Simulation summary

Q: What does DFT (r2SCAN) give for SnCuLaS3 (space group P21/m)?
A: The mean Bader basin volume V_Bader of La is 21.3 Å3, the mean Bader basin volume V_Bader of Cu is 13.1 Å3, the mean Bader basin volume V_Bader of Sn is 22.7 Å3 and the mean Bader basin volume V_Bader of S is 28.1 Å3.

Q: What does DFT (r2SCAN) give for Ti2VSe4 (space group C2/m)?
A: The mean Bader basin volume V_Bader of Ti is 10.3 Å3, the mean Bader basin volume V_Bader of V is 11.4 Å3 and the mean Bader basin volume V_Bader of Se is 26.9 Å3.

Task: estimate the r2SCAN+rVV10 result for N8H20P4O12 (space group P-1).
Answer: mean Bader basin volume V_Bader of P 3.0 Å3, mean Bader basin volume V_Bader of O 17.1 Å3, mean Bader basin volume V_Bader of N 13.6 Å3 and mean Bader basin volume V_Bader of H 2.8 Å3

Task: estimate the DFT (r2SCAN) result for Li2ScHfPd2In2 (space group P-4m2).
Answer: mean Bader basin volume V_Bader of Li 3.4 Å3, mean Bader basin volume V_Bader of Sc 12.3 Å3, mean Bader basin volume V_Bader of Hf 16.6 Å3, mean Bader basin volume V_Bader of Pd 26.1 Å3 and mean Bader basin volume V_Bader of In 24.8 Å3

Task: estimate the r2SCAN+U result for strontium nickelate (space group Pm-3m).
Answer: mean Bader basin volume V_Bader of Sr 15.0 Å3, mean Bader basin volume V_Bader of Ni 7.0 Å3 and mean Bader basin volume V_Bader of O 11.5 Å3

Q: What does r2SCAN+rVV10 give for C24H36N2O6S2 (space group P-1)?
A: The mean Bader basin volume V_Bader of C is 9.9 Å3, the mean Bader basin volume V_Bader of H is 6.1 Å3, the mean Bader basin volume V_Bader of O is 17.7 Å3, the mean Bader basin volume V_Bader of N is 12.8 Å3 and the mean Bader basin volume V_Bader of S is 5.0 Å3.

Q: What does r2SCAN+rVV10 give for ordered Rb0.2K0.8At (space group Immm)?
A: The mean Bader basin volume V_Bader of Rb is 30.3 Å3, the mean Bader basin volume V_Bader of K is 23.7 Å3 and the mean Bader basin volume V_Bader of At is 69.8 Å3.

Task: estimate the r2SCAN+U result for n = 3 Ruddlesden-Popper Mn3Ca4O10.
Answer: mean Bader basin volume V_Bader of Ca 11.2 Å3, mean Bader basin volume V_Bader of Mn 6.5 Å3 and mean Bader basin volume V_Bader of O 12.0 Å3